Simulation summary

orthorhombic HfRuGe$_{2}$ (Pbam, no. 55), antimony dissolved at low concentration by PBEsol => ΔH$_{sol}$(Sb on Ge site) 0.46 eV, E$_{sol}$(Sb_Ge) at the solubility limit 0.57 eV, change in supercell volume on replacing one germanium atom with antimony 6.0 Å3